Calculated properties

BeZnS2 (#33), (100) surface, slab thickness = 9.3 Å; HSE06 hybrid DFT; calculated direct gap E_g,dir 4.319 eV
BaScCuTe3 (#11), (010) surface, slab thickness = 8.5 Å; HSE06 hybrid DFT; calculated direct gap E_g,dir 2.071 eV
BaMg2S3 (#71), (010) surface, slab thickness = 5.2 Å; HSE06 hybrid DFT; calculated direct gap E_g,dir 3.906 eV
LiN3 (#166), (11-20) surface, slab thickness = 8.1 Å; HSE06 hybrid DFT; calculated direct gap E_g,dir 4.992 eV